At the DFT-r2SCAN level, the P-decorated (11-21)[1-100] symmetric tilt grain boundary in hcp Ru (taking the place of ruthenium atoms, 4.77 solute atoms per square nanometre) (remark: the solute changed the boundary's structure) shows a minimum P–Ru separation of 2.34 Å, a P solute Bader net charge of -0.21 e and a grain boundary expansion relative to the clean boundary, measured along the boundary normal of -0.10 Å.